| compound | system | theory | remark | lattice thermal conductivity κL at 300 K in the mass-only approximation for defect scattering [W m-1 K-1] |
|---|---|---|---|---|
| zinc-blende silicon carbide | gallium-on-carbon substitution, q = +1, S = 2/2, without phonon–carrier scattering, n_def = 1×10²⁰ cm⁻³ | HSE06 (partly with r2SCAN force constants) + T-matrix and Boltzmann transport | the same calculation in r2SCAN missed its lab check on dopants that give free carriers; leaves out scattering by the defect's spin or reorientation; may not be converged in the phonon mesh; rough, as its electronic state depends on the k-points | 251 |